Calculated properties

K2LiNpSe4 [P2/m], 237Np Mössbauer spectrum by r2SCAN+rVV10 → isomer shift against NpAl2 (Np) -12 mm/s
CsNpNbO6 [Imma], 237Np Mössbauer resonance by r²SCAN → isomer shift against NpAl2 (Np) -63 mm/s
Tl2CeNpO6 [Fm-3m], 237Np Mössbauer resonance by r²SCAN → isomer shift against NpAl2 (Np) -61 mm/s, quadrupole coupling (Np) 0.00 mm/s
Li2MnNpO6 [P1], 237Np Mössbauer spectrum by r²SCAN → isomer shift against NpAl2 (Np) -81 mm/s
Li2PbNpCl8 [P-1], 237Np Mössbauer resonance by r²SCAN → isomer shift against NpAl2 (Np) -4 mm/s
Cs3Pb2NpS6 [C2/m], 237Np Mössbauer resonance by r2SCAN+rVV10 → isomer shift against NpAl2 (Np) -19 mm/s
Cs2Ca2NpS6 [C2/m], 237Np Mössbauer resonance by r2SCAN+rVV10 → isomer shift against NpAl2 (Np) -35 mm/s
Rb3NpS4 [P2/c], 237Np Mössbauer resonance by r2SCAN+rVV10 → isomer shift against NpAl2 (Np) -20 mm/s
Bi2NpMoO8 [C2/m], 237Np Mössbauer resonance by r²SCAN → isomer shift against NpAl2 (Np) -50 mm/s
KNpPuBr6 [P-31c], 237Np Mössbauer resonance by r²SCAN → isomer shift against NpAl2 (Np) 34 mm/s
Li2Cu2NpTe4 [C2/m], 237Np Mössbauer spectrum by r2SCAN+rVV10 → isomer shift against NpAl2 (Np) 13 mm/s
K2NpBr2Cl4 [I4/mmm], 237Np Mössbauer spectrum by r²SCAN → isomer shift against NpAl2 (Np) -5 mm/s
MnNpO4 [Cmmm], 237Np Mössbauer resonance by r²SCAN → isomer shift against NpAl2 (Np) -44 mm/s
Cs2Y2NpS6 [C2/m], 237Np Mössbauer resonance by r2SCAN+rVV10 → isomer shift against NpAl2 (Np) -4 mm/s
MnNpCl5 [C2/c], 237Np Mössbauer spectrum by r²SCAN → isomer shift against NpAl2 (Np) 31 mm/s
Cs4ThNp3Se8 [R-3m], 237Np Mössbauer resonance by r2SCAN+rVV10 → isomer shift against NpAl2 (Np) 25 mm/s
Na4Cr3NpS8 [R-3m], 237Np Mössbauer resonance by r²SCAN → isomer shift against NpAl2 (Np) 6 mm/s
K3Np(PO4)2 [P2_1/m], 237Np Mössbauer resonance by r²SCAN → isomer shift against NpAl2 (Np) 35 mm/s
Cs2NpSnTe4 [P2/m], 237Np Mössbauer spectrum by r2SCAN+rVV10 → isomer shift against NpAl2 (Np) 7 mm/s
NpAm6O12 [R-3], 237Np Mössbauer resonance by r²SCAN → isomer shift against NpAl2 (Np) -32 mm/s
Li2Tl3NpSe6 [C2/m], 237Np Mössbauer resonance by r2SCAN+rVV10 → isomer shift against NpAl2 (Np) -17 mm/s
UNpO5 [C2/c], 237Np Mössbauer spectrum by r²SCAN → isomer shift against NpAl2 (Np) -35 mm/s
Ce2UNpN6 [P2_1/c], 237Np Mössbauer resonance by r²SCAN → isomer shift against NpAl2 (Np) -50 mm/s
Tl2Np2ZrSe6 [C2/m], 237Np Mössbauer resonance by r2SCAN+rVV10 → isomer shift against NpAl2 (Np) 20 mm/s